Calculated properties

We ran PBE0-D3(BJ) on the gas-phase reaction AlCl2(OiPr) → AlHCl2 + Me2CO and found that its modulus of the imaginary harmonic frequency of the transition structure is 366 cm^-1, its d(C-H) of the breaking bond in the transition state is 1.954 Å, its d(Al-O) of the breaking bond in the transition state is 1.845 Å and its length of the incipient Al-H bond at the first-order saddle point is 1.643 Å.
When a Ga atom (bonded to 5 O; to 4 O without the defect; 2.39 Å from the defect) at interstitial H (charge -1; as a hydroxyl; nearest metals Ga at 2.4 Å, Zn at 2.6 Å, Ga at 2.6 Å, Ga at 2.6 Å and In at 2.9 Å) in amorphous In-Ga-Zn oxide (In:Ga:Zn = 2:1:1) is calculated with r²SCAN (remark: not checked against measurements; a learned potential made the glass; the structure isn't a minimum in HSE06; metals trap two of the electrons, and in HSE06 such forms are almost never as stable as charge +1; includes a lasting rearrangement of the glass; without the cell's charged background, about 0.2 eV higher per unit of positive charge; with the core hole its sign may differ), the Ga 1s BE shift (initial state only) vs. mean Ga BE of the defect-free film is 0.43 eV and the initial-state Ga 1s core-level binding energy shift relative to the same atom in the defect-free structure is 0.41 eV.
When the reaction O-[C4H12NSi]* + Hf(OiPr)4 → O-Hf(OiPr)3* + [C4H12NSi]OiPr (Hf(OiPr)4 = tetraisopropoxohafnium) at a full inhibitor layer of bis(dimethylamino)dimethylsilane (bound by SiMe2(NMe2)2 + H* → SiC4H12N* + C2H7N; 2.1 per nm²) on amorphous SiO2 surface bearing 4.1 OH groups per nm² (supercell area of 1.45 nm²) is calculated with optB88-vdW//r2SCAN+rVV10 (remark: not checked against measurements; an unconfirmed saddle; one patch of a glass that a learned potential made; the slab has a lower form), the E_TS relative to the separated reactants is 0.40 eV and the reaction barrier from the adsorbed state is 1.70 eV.
When Cl2 adsorbed on Si(100)-(2×1), with one OH and one H on each dimer, and every OH on the same side of the row (coverage 0.85 per nm², intact) is calculated with HSE06-D3//r2SCAN+rVV10 (remark: not checked against measurements; at best metastable, as a reacted form is lower in r2SCAN+rVV10), the adsorption energy, negative when adsorption is favourable is -0.35 eV.
When an unsupported 6-cation-layer ZrO2 (110) slab cleaved from the tetragonal P42/nmc phase (hkl in the 3.6 × 3.6 × 5.2 Å cell setting, 2 H2O/26 Å² adsorbed on each face) is calculated with r2SCAN+rVV10 (remark: not checked against measurements), the (d_1,2 − d_bulk)/d_bulk for cation planes numbered from the surface (mean over both sides of the slab) is 0.0 %, the (d_2,3 − d_bulk)/d_bulk for cation planes numbered from the surface (mean over both sides of the slab) is -0.2 % and the (d_3,4 − d_bulk)/d_bulk for cation planes numbered from the surface (mean over both sides of the slab) is 0.1 %.
We ran ωB97X-D3(BJ) on gaseous Pt(CH2)(CH3)(cod) (cod: 1,5-cyclooctadiene) and found that its dipole moment is 3.78 D.
We ran harmonic transition-state theory on rev-vdW-DF2 on CH2C(C)CC* → CH2CCC* + C* on Ru(0001) (remark: this method missed its lab check on barriers) and found that its log₁₀ of the forward rate constant k_f (s⁻¹) at 200 °C is 0.9, its log₁₀ of the forward rate constant k_f (s⁻¹) at 300 °C is 3.1, its log₁₀ of the forward rate constant k_f (s⁻¹) at 400 °C is 4.7 and its common logarithm of the rate constant of the back reaction in s⁻¹ per site, at 300 °C and unit coverages is 0.9.
We ran r²SCAN on a Zn atom (bonded to 4 O; 2.50 Å from the defect) at interstitial H (charge -1; as a hydroxyl; nearest metals Zn at 2.5 Å, Ga at 2.7 Å, Ga at 2.8 Å, Zn at 2.8 Å and In at 2.9 Å) in amorphous InGaZnO4 (cooled at 3 K/ps) (remark: such values missed their lab check; a learned potential made the glass; metals trap two of the electrons, and in HSE06 such forms are almost never as stable as charge +1) and found that its ⁶⁷Zn quadrupolar coupling constant C_Q is 27.9 MHz and its η_Q is 0.81.
When Br on O's site in HfO2 (space group P42/nmc) is calculated with DD-RSH-CAM (remark: this charge state isn't settled), the nearest-neighbour Br–O distance, charge state +3 is 1.80 Å, the Br dopant offset from the lattice site at q = +3 is 0.33 Å, the nearest-neighbour Br–Hf distance, charge state +1 is 2.52 Å, the Br dopant offset from the lattice site at q = +1 is 0.43 Å, the nearest-neighbour Br–Hf distance, charge state -1 is 2.54 Å and the Br dopant offset from the lattice site at q = -1 is 0.41 Å.
When the phosphorus-vacancy pair (P_Si–v_C) in 3C-silicon carbide (space group F-43m, No. 216) (most stable geometry for each charge state) is calculated with HSE (remark: not checked against measurements), the relaxation volume in charge state 0 is -2.3 Å3, the biaxial strain coefficient of the defect formation energy ((001) plane, tensile positive), lowest value over all orientations, charge state 0 is 1 meV/%, the maximum dE_f/dε over defect orientations for biaxial tensile strain in the (001) plane, charge state 0 is 129 meV/%, the strain derivative of the defect formation energy for uniaxial stress along [110] (tensile strain positive), charge state 0, minimum over defect orientations is -59 meV/% and the strain derivative of the defect formation energy for uniaxial stress along [110] (tensile strain positive), charge state 0, maximum over defect orientations is 196 meV/%.
When the reaction IMe → C5H7N2* + H* (by C-H scission, on the surface's metal atoms; IMe = 1,3-dimethylimidazol-2-ylidene) on clean (100) surface of TiN (supercell area of 1.16 nm²) is calculated with r2SCAN+rVV10, the C–H separation at the saddle point for the bond that breaks is 1.63 Å, the lower limit of the transition-state imaginary frequency is 1018 cm^-1 and the ZPE contribution to the energy of the transition state measured from the separated reactants is -0.14 eV.
We ran non-spin-polarized r2SCAN+rVV10//rev-vdW-DF2 in VASP on the reaction CH2NH2* → CH2NH* + H* on β-Mo2N(001) (remark: the same calculation in rev-vdW-DF2 missed its lab check; these minima needn't be the lowest) and found that its activation barrier of the forward step, referenced to the local minimum just before the saddle point is 1.119 eV and its reverse reaction barrier, E_b,rev, from the minimum reached by downhill relaxation from the TS to the product side is 0.986 eV.